Computed values

zinc-blende Si0.5Ge0.5, Mn_i defect, an ordered alloy, charge 0, spin 3/2, about C3v symmetry, nucleus: Si with 4 Ge at 2.39 to 2.48 Å and 1 Mn at 2.45 Å, 2.45 Å from the atom with the most spin, mean of 3 alike | DD-PBE0 on HSE06 geometries (remark: the ground state is unsure) | net spin on the atom (in its Voronoi cell): 0.023 electrons
CF2O* dissociation to CF2* + O* at the (100) surface of rhodium | rev-vdW-DF2 (remark: not checked against measurements) | reaction energy (each species adsorbed separately): -0.11 eV
gas-phase dissociation Mn(iPr-amd)2 → Mn(iPr-amd) + iPr-amd, iPr-amd: N,N'-diisopropylacetamidinato | B2GP-PLYP-D3(BJ)//ωB97X-D3(BJ) (remark: not checked against measurements) | bond dissociation energy at 0 K: 4.26 eV
adsorbate-free α-Al2O3(0001), band of the Mo-O stretch of O bonded to two Al and Mo (mixed with the Al-O stretch of O bonded to two Al and Mo; one mode per cell) at the reacting site after the step MoCl5 → MoCl4* + Cl*, 1.4 nm² cell | rev-vdW-DF2 (remark: the product may have lower forms) | mean length of the stretching bonds: 1.885 Å
adsorbate-free hexagonal La2O3(0001), Si atom (in C3H9Si; bonded to 3 C, and to O of the surface) of reacted SiMe3Cl (split into C3H9Si (on O) and Cl (on La)), coverage 0.83 per nm² | r²SCAN on r²SCAN+rVV10 geometries (remark: other products may be lower; a little less sure, as it converged slowly) | Bader charge of Si (with the core hole, counting its charge): 2.23 e | adsorbate's gain of Bader electrons with the core hole (which overstates the charge transfer): 0.26
non-crystalline In–Ga–Zn oxide with [In]:[Ga]:[Zn] = 2:1:3, O atom (bonded to 2 In and 1 Zn; 3.32 Å from the defect) at an O vacancy holding one H (charge +1; as H on metal; the missing O was bonded to 2 In and 2 Zn; nearest metals Zn at 2.0 Å, In at 2.1 Å, In at 2.4 Å, Zn at 2.5 Å and Zn at 3.5 Å) | r2SCAN (remark: not checked against measurements; a learned potential made the glass; without the cell's charged background, about 0.2 eV higher per unit of positive charge; with the core hole its sign may differ) | initial-state O 1s binding-energy shift (relative to its element's mean in the defect-free film): -0.36 eV | initial-state O 1s binding-energy shift (relative to the same atom without the defect): 0.18 eV
ZrO2 in P42/nmc, Ir_Zr defect | DD-RSH-CAM (remark: this charge state isn't settled) | displacement of the Ir atom from the lattice site (charge +6): 0.31 Å
aqueous oxidation of the Si-Si bond of SiH(NH2)2-SiH3 (a cluster model of silicon-rich nitride) by H2O2, 3 further explicit waters, etchant at 1 mol/L, multistep oxidation | ωB97M-V/SMD//B3LYP-D4 (remark: this method missed its lab check; rough, as its top isn't a saddle) | Gibbs energy barrier at 25 °C (largest rise from the reactants or any minimum reached first): 59.6 kJ/mol | log10 of the Eyring rate per bond in s⁻¹ (25 °C, 1 mol/L of etchant): 2.4 | log10 of the second-order Eyring rate constant per bond in L mol⁻¹ s⁻¹ (25 °C, dilute limit): 2.4
an adlayer of Me-amd on Al-terminated Ni2Al3(10-11), 1.93 nm² cell, Me-amd: N,N'-dimethylacetamidinate | optB88-vdW//rev-vdW-DF2 (remark: not checked against measurements) | mean formation energy per adsorbate (0.5 per nm², against CH4(g), NH3(g) and H2(g)): 1.66 eV | mean formation energy per adsorbate (1.0 per nm², against CH4(g), NH3(g) and H2(g)): 1.67 eV | mean formation energy per adsorbate (1.6 per nm², against CH4(g), NH3(g) and H2(g)): 1.68 eV | mean formation energy per adsorbate (2.1 per nm², against CH4(g), NH3(g) and H2(g)): 1.68 eV | mean formation energy per adsorbate (2.6 per nm², against CH4(g), NH3(g) and H2(g)): 1.76 eV | mean formation energy per adsorbate (3.1 per nm², against CH4(g), NH3(g) and H2(g)): 1.84 eV
clean GaAs(001)-c(4×4)β surface, reaction SbH3(g) → SbH2* + H* (dissociative adsorption) at the two atoms of one dimer (bare As and bare As), the dimer is the middle one of its block, 1.28 nm² cell | r²SCAN+rVV10 | zero-point correction to the activation barrier (from the adsorbed state): -0.04 eV | zero-point correction to the transition-state energy (relative to the separated reactants): -0.01 eV | zero-point correction to the adsorption energy before reaction: 0.03 eV
hydroxylated MgO(111), with 13.1 bridging OH per nm², after replacing 3.3 OH per nm² by F, 0.92 nm² cell | HSE06//r²SCAN+rVV10 | highest occupied level of the slab's upper half (relative to vacuum): -5.42 eV | lowest unoccupied level of the slab's upper half (relative to vacuum): -0.65 eV
ordered AlSb0.5As0.5 in P-4m2, P_As defect, an ordered alloy | DD-RSH-CAM | only stable charge: 0.00 e